VN (vanadium nitride) (P-6m2, No. 187), interstitial Fe diffusion | RPBE on r2SCAN geometries (remark: not checked against measurements) | migration energy for three-dimensional diffusion: 2.04 eV | highest saddle-point energy along the Fe diffusion path relative to bulk Fe: 9.30 eV
NbN (niobium nitride) (P-6m2, No. 187), vacancy-assisted Ca migration, Nb-site substitutional–vacancy pair, vacancy also on the Nb site | r²SCAN (remark: not checked against measurements; a structure wasn't relaxed in its final electronic state; activation energies built on it missed their lab check) | barrier to migration parallel to the (001) plane: 3.13 eV | upper limit on the migration energy for diffusion in all three dimensions: 3.60 eV | peak energy of the highest impurity–vacancy exchange step, measured from the most strongly bound impurity–vacancy pair: 1.03 eV